Calculated properties

## CuAl7 (P4/mmm), neutral Cu-on-Al antisite defect (Cu_Al) (site 4 of 4), supercell size: 32 atoms
DFT (LDA) results
density of states within about 0.4 eV of the Fermi energy: 0.356 states/eV per atom

## IrNi3 (P4/mmm)
r2SCAN+rVV10 results
remark: doubtful: it includes the strain energy of another functional's geometry
ΔEf: 0.07 eV atom⁻¹

## Mg3Hf2 (R-3m), (11-20) surface plane, t_film = 11.1 Å
r2SCAN+SOC results
remark: doubtful: it includes the strain energy of another functional's geometry
γ_surf: 1.36 J/m^2

## MnFeCo2 (P4/mmm), Zn on the Fe site (Zn_Fe), substitution level 1/8
DFT-PBEsol results
substitutional energy: -0.15 eV

## Al2BP3 (Cm), neutral Al-on-P antisite defect (Al_P) (site 2 of 6), 72-atom cell, chemical potentials of the pure elements
DFT-PBEsol results
E_form: 2.63 eV

## AgAlTeSe (I212121)
DD-r2SCANH results
theoretical energy gap: 2.28 eV

## Ag4Cu (P4/mmm)
EAM (force field) results
V/N: 16.0 Å³/atom

## TiTaSn (I4/mmm), (001) surface plane, t_film = 21.9 Å
DFT-r2SCAN results
nearest-neighbor distance averaged over all atoms: 2.817 Å
distance between the top and bottom atomic planes of the slab: 19.28 Å
minimum interatomic distance: 2.810 Å

## CaPd4Bi2 (P42/mnm), (100) surface, 8.0 Å film
DFT-HSE06 results
density of states within about 0.2 eV of the Fermi energy: 0.327 states/eV per atom

## brownmillerite Ca2Al2O5, Cd on the Al site (Cd_Al) (4-fold site), substitution level 1/8
DFT-PBEsol results
remark: doubtful: the moment doesn't fit the electron count, so bands are partly filled on this k-mesh
theoretical largest gap near EF: 3.204 eV
theoretical gap between the highest occupied and lowest unoccupied levels: 0.000 eV

## WRh3 (P63/mmc)
r2SCAN+SOC results
remark: doubtful: the average over energy may be far from the value at the Fermi level itself, and can even change the other way
density of states within about 0.4 eV of the Fermi energy: 0.690 states/eV per atom

## HfZrAuAg (P4mm), neutral Hf-site vacancy (V_Hf), 32-atom cell, chemical potentials of the pure elements
OFR2 results
remark: doubtful: it includes the strain energy of another functional's geometry
E_form: 3.28 eV

## BSF (Amm2), neutral S-site vacancy (V_S), supercell size: 24 atoms
rVV10 results
mean outward relaxation of the nearest neighbours around the defect: -0.403 Å
largest atomic shift in the host crystal: 0.489 Å

## CuSnBi (F-43m), Al on the Sn site (Al_Sn), substitution level 1/8
DFT-r2SCAN results
a-axis lattice constant: 6.595 Å
avg. dopant–NN distance (4 neighbors): 2.709 Å
per-atom volume change ΔV/V0: -1.465 %

## TiP2O6F2 (P-3m1)
DFT (LDA) results
remark: doubtful
conduction-band effective mass: 1.30 mₑ

## TiRh2 (Pnma), (100) surface plane, t_film = 10.5 Å
DFT-r2SCAN results
nearest-neighbor distance averaged over all atoms: 2.519 Å
distance between the top and bottom atomic planes of the slab: 9.800 Å
minimum interatomic distance: 2.437 Å

## Cu2Ti3CrS8 (R-3m)
SOGGA11 results
remark: not the ground state; doubtful
spin polarization near EF: -5.00 %

## V4C3 (R-3m)
r2SCAN+D3(BJ)-ATM results
density of states within about 0.2 eV of the Fermi energy: 0.460 states/eV per atom

## TiNi2CuAl2 (Amm2), (010) surface, 4.2 Å film
DFT-HSE06 results
density of states within about 0.2 eV of the Fermi energy: 0.552 states/eV per atom

## HfPtNi4 (F-43m), Cu substituting for Pt, 1 in 4
DFT-PBEsol results
density of states within about 0.4 eV of the Fermi energy: 1.068 states/eV per atom

## cotunnite-type MnF2, (001) surface plane, t_film = 6.9 Å
DFT-r2SCAN results
remark: not the ground state
net spin moment: 1.67 Bohr magnetons per atom

## RbNiBr3 (P63/mmc)
DFT-r2SCAN results
remark: not the ground state
a-axis lattice constant: 7.375 Å
lattice parameter c: 6.230 Å
lab value: a = 7.268, c = 6.208 Å (2H-BaNiO3 type)

## FrAgSnCl6 (P312)
SOGGA results
conduction-band effective mass: 0.90 mₑ

## Bi2Se3O10 (C2/c), Pb substituting for Bi, 1 in 4
LAK results
total magnetic moment per cell: 1 μB
maximum local spin moment: 0.283 μB